According to HSE06 hybrid DFT, Ga2Si2O7 [P-1] has a calculated energy band gap of 5.75 eV.

At the HSE06 hybrid DFT level, Ba2In5P5 [Pnma, no. 62] shows a calculated energy band gap of 0.86 eV.

According to r2SCAN meta-GGA, Hf3TaN2 [P2_1/m, no. 11] has a calculated energy band gap of 0.00 eV.

At the HSE06 hybrid DFT level, GeSiSe3 [P2_1/c, no. 14] shows a calculated energy band gap of 2.24 eV.